Within HSE06, a Mo_In center in bixbyite In2O3 (charge +1, spin 1, on the In site with 6 O at a mean 2.19 Å, about C2 symmetry, nucleus: In with 6 O at 2.11 to 2.24 Å, 3.85 Å from the atom with the most spin, mean of 2 alike) (remark: rough, as it's sensitive to the k-mesh; the isotropic part lacks core polarization) is found to have a smallest-magnitude principal component of the indium-115 hyperfine interaction of 9.89 MHz, an indium-115 hyperfine tensor eigenvalue with the second-largest absolute value of 10.4 MHz and a ¹¹⁵In hyperfine A-tensor eigenvalue with the largest absolute value of 11.3 MHz.